With HSE06, with the vacuum from r2SCAN+rVV10, we obtain for the (0001) surface of ZrNCl in R-3m a HSE06 ionisation potential (IP) for the lowest-energy facet of 7.15 eV and an electron affinity (EA) from the HSE06 hybrid functional of 4.43 eV.

With HSE06, with the vacuum from r2SCAN, we obtain for rhombohedral double perovskite lead scandium tantalate(112̄0) a HSE06 ionisation potential (IP) for the lowest-energy facet of 6.24 eV and an electron affinity (EA) from the HSE06 hybrid functional of 2.11 eV.

Calculations on matlockite-type bismuth oxyiodide(001) with HSE06, with the vacuum from r2SCAN+rVV10 yield a HSE06 ionisation potential (IP) for the lowest-energy facet of 6.91 eV and an electron affinity (EA) from the HSE06 hybrid functional of 4.59 eV.

With HSE06, with the vacuum from r2SCAN+rVV10, we obtain for GaAlS₃(010) in Cmc2₁ a HSE06 ionisation potential (IP) for the lowest-energy facet of 6.96 eV and an electron affinity (EA) from the HSE06 hybrid functional of 3.56 eV.

With HSE06, with the vacuum from r2SCAN+rVV10, we obtain for the (100) surface of MgIn2Se4 in I-4 a HSE06 ionisation potential (IP) for the lowest-energy facet of 7.16 eV and an electron affinity (EA) from the HSE06 hybrid functional of 4.82 eV.

With HSE06, with the vacuum from r2SCAN+rVV10, we obtain for the (001) face of ZrNF (zirconium nitride fluoride) in P4/nmm a HSE06 ionisation potential (IP) for the lowest-energy facet of 8.68 eV and an electron affinity (EA) from the HSE06 hybrid functional of 5.93 eV.

With HSE06, with the vacuum from r2SCAN+rVV10, we obtain for the (010) surface of Ga2S3 in Cmc21 a HSE06 ionisation potential (IP) for the lowest-energy facet of 7.17 eV and an electron affinity (EA) from the HSE06 hybrid functional of 4.51 eV.

Calculations on InGaS₃(010) in Cmc2₁ with HSE06, with the vacuum from r2SCAN+rVV10 yield a HSE06 ionisation potential (IP) for the lowest-energy facet of 7.24 eV and an electron affinity (EA) from the HSE06 hybrid functional of 4.37 eV.